Calculated properties

| Formula | Symmetry | System | Theory | Result |
|---|---|---|---|---|
| MgZr2Al intermetallic | I4/mmm | - | HISS+SOC | theoretical band gap 0.0 eV |
| Ge3Si2C | P3m1 | -1% (10-10) biaxial strain | DFT-r2SCAN | density of states within about 0.2 eV of the Fermi level 0.061 states/eV per atom; energy relative to the unstrained cell 2.462 meV/atom; mean in-plane stress, positive in tension -2.215 GPa |
| KInO2 (potassium indium oxide) | P63/mmc | -1% (11-20) biaxial strain | DFT-r2SCAN | lowest optical phonon at the zone centre (negative if imaginary) 56.62 cm⁻¹; mean electronic relative permittivity 3.602; long-wavelength refractive index (mean over directions) 1.898 |
| ZnCd2MgSSe3 | Pm | - | PET-OMAD-S (machine-learned potential) | bulk modulus 53 GPa |
| CdHgZn5S7 (cadmium mercury zinc sulfide) | R3m | - | CAM-B3LYP | theoretical band gap 4.6 eV |
| AgIn2PS2 | I-4m2 | - | rMGGAC | mean electron effective mass 0.17 electron masses |
| SnPbCd2SeTe3 | Pm | - | DFT (LDA) | volume 32 Å³ per atom |
| Y2AlInO6 (yttrium aluminum indium oxide) | Cm | -1% (100) biaxial strain | DFT-PBEsol | volume 13 Å³ per atom |